DFT (r2SCAN) predicts that Sc3Pd4Zn2 (C2/m) has a first-neighbor distance r(Pd–Zn) of 2.57 Å and a first-neighbor distance r(Sc–Pd) of 2.74 Å.
DFT (r2SCAN) predicts that Cs2WO4 (Pnma) has a first-neighbor distance r(W–O) of 1.78 Å and a first-neighbor distance r(Cs–O) of 2.95 Å.
r2SCAN+rVV10 predicts that Ba4Se3Br (I4/mmm) has a first-neighbor distance r(Ba–Se) of 3.20 Å and a first-neighbor distance r(Ba–Br) of 3.29 Å.
r2SCAN+rVV10 predicts that RbInSb (C2/m) has a first-neighbor distance r(In–Sb) of 2.92 Å and a first-neighbor distance r(Rb–Sb) of 3.48 Å.
DFT (r2SCAN) predicts that Zr3Zn (P4/mmm) has a first-neighbor distance r(Zr–Zn) of 2.91 Å and a NN Zr–Zr separation of 3.18 Å.
r2SCAN+U predicts that Tl2BiFeO6 (C2/c) has a first-neighbor distance r(Fe–O) of 1.99 Å, a first-neighbor distance r(Tl–O) of 2.13 Å and a first-neighbor distance r(Bi–O) of 2.14 Å.
DFT (r2SCAN) gives Ni15RhAl4 (P4/mmm) a first-neighbor distance r(Ni–Al) of 2.48 Å, a NN Ni–Ni separation of 2.49 Å and a first-neighbor distance r(Ni–Rh) of 2.50 Å.
r2SCAN+U gives BaMgTiF7 (P21/c) a first-neighbor distance r(Ti–F) of 1.89 Å, a first-neighbor distance r(Mg–F) of 1.90 Å and a first-neighbor distance r(Ba–F) of 2.61 Å.